rhombohedral Pb2SnTiO6 (R3m, no. 160) | SevenNet-l3i5 (machine-learned potential) | lowest zone-centre optic mode frequency (negative when imaginary): -73.46 1/cm
triclinic ordered PtSe0.5Te1.5 (P1, no. 1) | DFT (PBEsol) | lattice parameter a: 3.977 Å | lattice parameter b: 6.437 Å | lattice parameter c: 6.448 Å | volumetric mass density: 10.18 g/cm^3 | nearest-neighbor distance averaged over all atoms: 2.625 Å
rhombohedral C3Si (R3m, no. 160) | TPSS | V/N: 8.2 Å^3/atom
trigonal ordered Ge0.2Si0.8C (P3m1, no. 156) | GFN1-xTB (tight binding) | reciprocal of the direction-averaged inverse hole effective mass: 0.847 m_0
cubic BaTaSbO6 (F-43m, no. 216) | GW (G0W0@PBE) | theoretical direct band gap: 4.433 eV
monoclinic Cs5RbBr6 (P2/m, no. 10) | PW91 | electron band mass: 0.33 m_0
tetragonal Sr3Ti2SnO9 (P4/mmm, no. 123), [100] axis strained uniaxially by -1.2% | DFT (PBE) | theoretical direct band gap: 2.240 eV
BN (F-43m), at 1.5 GPa | DFT (PBEsol) | static dielectric constant ε_0: 6.9; vs observed: BN (zincblende, F-43m) at ambient pressure: static permittivity 7.1
tetragonal ordered InP0.25Sb0.75 (P-4m2, no. 115) | DFT-LDA (remark: without LO-TO splitting) | ω_max(Γ): 280 1/cm
rhombohedral ordered RuGe0.25Si0.75 (R3, no. 146) | GW (G0W0@PBE) (remark: doubtful: the step to a band edge, which was taken from another method's bands, may not hold here) | theoretical bandgap: 0.29 eV
trigonal AgGaSe2 (P3m1, no. 156), using the AgInSe2 cell parameters | DFT (PBEsol) | nearest-neighbor distance averaged over all atoms: 2.504 Å | mean distance d_avg of the 4 nearest atoms from the Ga site: 2.594 Å
PbO, nanosheet | DFT (PBEsol) | lowest zone-centre optic mode frequency (negative when imaginary): 79.58 1/cm
ScYAl2N4 (P-42m) | DFT (PBEsol) | lowest zone-centre optic mode frequency (negative when imaginary): 168.8 1/cm | average electronic part of the relative permittivity: 6.239 | long-wavelength index of refraction (isotropic average): 2.498
tetragonal Ti2Ta2NbCo5 (P4/mmm, no. 123) | DFT (PBEsol) | density of states within about 0.2 eV of the Fermi energy: 1.145 states/eV per atom
orthorhombic Pt3Cu (Pmmm, no. 47), [001] axis strained uniaxially by -1.2% | SCAN | theoretical bandgap: 0.00 eV
cubic TaMo3 (Pm-3n, no. 223) | TPSS | formation energy per atom: 0.09 eV per atom